Q: What does DFT-r2SCAN give for WP2 (space group C2/m)?
A: The distance from phosphorus to the closest atom in its first coordination shell is 2.183 Å and the longest P bond length in the first coordination shell is 2.746 Å.

Task: estimate the HSE06+D3 result for C₂H₄P₄ (space group Cc).
Answer: distance from phosphorus to the closest atom in its first coordination shell 1.405 Å and longest P bond length in the first coordination shell 2.098 Å

Task: estimate the DFT-r2SCAN result for In₂PAs (space group Pm).
Answer: distance from phosphorus to the closest atom in its first coordination shell 2.555 Å and longest P bond length in the first coordination shell 2.575 Å

Q: What does r2SCAN+D3(BJ) give for C₁₀H₁₀F₆IN₂P (space group C2/m)?
A: The distance from phosphorus to the closest atom in its first coordination shell is 1.618 Å and the longest P bond length in the first coordination shell is 1.619 Å.